gaseous InMe3(SMe2) by PBE0-D3(BJ) => d(In-C), centre to ligand 2.178 Å, d(In-S), centre to ligand 2.789 Å, intrinsic atomic orbital charge on the central In 0.85 e, atoms-in-molecules (AIM) charge of the central In atom 1.24 e
asymmetric 22.6° grain boundary (13 -11 3)/(7 13 -9) (Σ13) in bcc Mo by r2SCAN + Landauer transport (remark: this method missed its lab check) => resistance-area product 0.901 fΩ m², mean electron reflectance with the (13 -11 3) grain as the incident side 51.2 %, mean electron reflectance with the (7 13 -9) grain as the incident side 52.1 %, area-normalised Landauer conductance, G/A 0.5736 ×10¹⁵ S/m²
electron-induced ionization and fragmentation of an isolated SnH2Br molecule into a weakly bound SnH2⁺ complex and atomic bromine (2 outgoing electrons) by r2SCAN-D4//ωB97X-D3(BJ) (remark: not checked against measurements) => 0 K thermochemical threshold energy 10.37 eV
GaCl(OH) → Ga(OH) + Cl (gas phase) by r2SCAN-D4//ωB97X-D3(BJ) (remark: not checked against measurements) => energy required to break the bond at T = 0 K 2.36 eV
reaction cyclo[CH2CH2CH2CHCHCH]* → chd* + H* on Si-terminated tetragonal MoSi2(112), chd: 1,3-cyclohexadiene by RPBE//rev-vdW-DF2 (remark: the barrier may be too low, as DFT didn't follow the whole path) => ETS − EIS, with the adsorbed reactant as initial state 0.84 eV
pseudomorphic Zr on TiN(111), with a full layer of O in the places of the next N by RPBE (remark: the same calculation in r2SCAN+rVV10 missed its lab check on wetting; an idealized termination) => film growth energy per atom for ML 1 with unstrained bulk metal as the reference (negative sign = wetting) 0.73 eV, energy change per atom on transferring metal from its unstrained bulk to monolayer 2 -0.08 eV, energy change per atom on transferring metal from its unstrained bulk to monolayer 3 0.16 eV, Δγ = (EML/sub − E_sub − N E_bulk)/A 1.52 J/m^2, Eb(1 ML) = (E_slab + N E_atom − EML/slab)/N 4.92 eV
gaseous Pd(PF3), name: (trifluorophosphine)palladium by ωB97M-V//ωB97X-D3(BJ) => ΔE for cation relaxation from the neutral equilibrium structure -0.37 eV, anion energy change on optimisation from the neutral molecule's geometry -0.09 eV
Al at the coincidence interface of Ir(111) with β-Si3N4(0001), one solute atom per 1.60 nm², matched at 25:3 surface cells, rotated by 30°, Si3N4 strained by 3.2% and 3.2% by DFT (r2SCAN) (remark: not checked against measurements; an idealized interface, with no sites tried inside the Si3N4; may not be fully relaxed; includes a transfer of charge that parted faces wouldn't have) => solute free-surface segregation energy, Si3N4 fracture surface vs bulk Ir substitutional site (negative if favourable) 1.65 eV
C1 La3 Tl1 (Pm-3m, no. 221), r2SCAN structure by r2SCAN + spin-orbit coupling + Boltzmann transport with a constant mean free path (remark: the same calculation in r2SCAN missed its lab check) => Hall carrier density at 295 K from the absolute value of the average Hall coefficient 1.10 ×10²² cm⁻³, Hall mobility at 295 K normalized to a 1 nm mean free path 1.56 cm²/Vs
the aqueous cleavage of the Si-O bond of Si(OH)3-OZr(OH)3 (a cluster model of a silicate of Zr) by HF2⁻, 3 further explicit waters, etchant at 1 mol/L, associative path by LC-ωPBE-D3(BJ)/SMD//B3LYP-D4 (remark: this method missed its lab check; the change with temperature is unreliable; the metal has fewer neighbors than in many solids, so may react far more easily than its film; the metal may hold too few waters; forms with a further bridge, which can be much lower, were left out) => log10(k_Eyring/s⁻¹) per bond at 80 °C with 1 mol/L etchant 5.3
monoclinic HfO2 (P21/c), Ru on Hf's site, net spin 1 μB at charge -1 and 0 μB at charge -2 by DFT (r2SCAN) (remark: the host also self-traps holes; from an extrapolated curve; such barriers missed their lab check, and real ones can be far lower) => hole capture barrier Eb (classical, CCD, initial charge state q = -2) 1.87 eV
non-crystalline Al2O3 with 7.2 surface OH groups per square nanometer, Mo(CO)6 adsorbed on a full inhibitor layer of 1-octanethiol (bound by OctSH + OH* → C8H17S* + H2O; 4.5 per nm²), 1.11 nm² cell by transition-state theory on optB88-vdW//r2SCAN+rVV10 (remark: not checked against measurements; one patch of a glass that a learned potential made; the slab has a lower form; with estimated vibrations) => log10 of the first-order rate constant for molecular desorption in s⁻¹ at 150 °C 10.4, log10 of the first-order rate constant for molecular desorption in s⁻¹ at 250 °C 11.6, log10 of the first-order rate constant for molecular desorption in s⁻¹ at 350 °C 12.3
c-elemental silicon, interstitial nitrogen atom neighboring germanium on a lattice site, charge 0, spin 1/2, about Cs symmetry, nucleus: Si with 4 Si at 2.33 to 2.36 Å, 3.73 Å from the atom with the most spin, mean of 2 alike by r2SCAN on HSE06 geometries => N↑ − N↓ in the atom's Voronoi cell 0.030 electrons
Cl-loss channel forming B(CF3)Cl⁻ in DEA to gaseous B(CF3)Cl2 by r2SCAN-D4//ωB97X-D3(BJ) (remark: not checked against measurements; a ground state's spin is unsure) => 0 K thermochemical threshold energy 3.85 eV
V_O defect in the interface region of a-HfO2 on a-Al2O3, 0.5 Å into the amorphous Al2O3 from interface 2, at a site bonded to 2 Al + 1 Hf by TASK (remark: one site in one model; a nearby site is lower; a lower state of another sort isn't counted; not converged with the cell's size; a lower structure may be missing; the same calculation in HSE06 missed its lab check) => defect effective U parameter centered on charge state +1 -0.14 eV
Ti(N(CH3)2)Cp adsorbed on Si/Ti-terminated C54-TiSi2(131) (axes a < b < c) by rev-vdW-DF2 => Bader net charge Q_ads 0.21 e, adsorption-induced work function change at a coverage of one adsorbate per 1.11 nm² -0.66 eV, wavenumber of the stiffest harmonic adsorbate mode 3150 cm-1
In-Ga-Zn oxide (amorphous, 2:1:1 metal atomic ratio), In atom (bonded to 5 O; 3.57 Å from the defect) at an O vacancy (charge 0; the missing O was bonded to 3 In and 1 Ga; nearest metals In at 1.8 Å, Ga at 1.9 Å, In at 2.6 Å, In at 3.4 Å and In at 3.6 Å) by DFT (r2SCAN) (remark: not checked against measurements; a learned potential made the glass; with the core hole its sign may differ) => ΔEB(In 1s, initial state) with respect to the pristine-film In average -0.67 eV, initial-state chemical shift of the In 1s XPS binding energy from the same atom's defect-free value -0.02 eV
Ir(111) (clean surface), Cl atom (bonded to 3 Ir of the surface) of reacted SiHCl3 (split into Cl2Si (on Ir), H (on Ir) and Cl (on Ir)), coverage 0.98 per nm² by RPBE ΔSCF on r2SCAN+rVV10 geometries (remark: its lab check passed, but had no case like this; other products may be lower) => Cl 2p3/2 binding energy (referenced to the Fermi level, calibrated to one measured line) 198.86 eV
dissociative electron attachment to gas-phase CF3CF=CHF giving F⁻ + CHFCFCF2, parent molecule: (Z)-1,2,3,3,3-pentafluoropropene by PBE0-D3(BJ)//ωB97X-D3(BJ) (remark: not checked against measurements) => 0 K thermochemical threshold energy 1.58 eV
In-Ga-Zn oxide (amorphous, 2:2:1 metal atomic ratio), O atom (bonded to 3 In and 1 Ga at 1.93 to 2.35 Å), defect-free, quenched sample 8 by DFT (r2SCAN) (remark: such values missed their lab check; a learned potential made the glass) => NQCC C_Q for ¹⁷O 2.76 MHz, asymmetry parameter η of the electric field gradient tensor 0.42
BP (boron monophosphide) (F-43m, no. 216), 30° Shockley partials, Burgers vector 1/6⟨112⟩, line along ⟨110⟩, glide plane (111), core structure: shuffle set, without the glide set's core column, dipole array with cores 15 Å apart by dielectric-dependent r2SCAN hybrid on r2SCAN geometries (remark: the same calculation in HSE06 missed its lab check) => highest occupied electronic state of the two cores, referenced to the bulk valence band edge (bulk Eg = 2.0 eV) 0.33 eV, E_LUMO − E_VBM(bulk), lowest over both cores (bulk Eg = 2.0 eV) 1.14 eV
YAl3N4 (Cm), W on Al's site, an ordered alloy, on the 2a site with 4 N neighbours at a mean 1.96 Å by G₀W₀@r2SCAN + r2SCAN relaxation energies (remark: spin-orbit coupling matters here, and is left out; less sure for a partly filled d or f shell; the host's gap may be too narrow; not converged with the cell's size; not checked against measurements) => ε(+1/+2) − Ev 2.66 eV
β-gallium sesquioxide (C2/m, no. 12), interstitial nitrogen atom, net spin 2 μB at charge +1 and 1 μB at charge 0, in a metastable form at charge +1 by HISS (remark: the host also self-traps holes; such values missed their lab check) => vertical transition energy for radiative hole capture, initial charge state 0 1.19 eV, vertical optical transition energy for hole ionization at q = +1 4.36 eV
Cl_1 on Ru(0001) by r2SCAN+rVV10 (remark: not checked against measurements) => Eb of the adatom relative to the free atom (negative = bound) -4.139 eV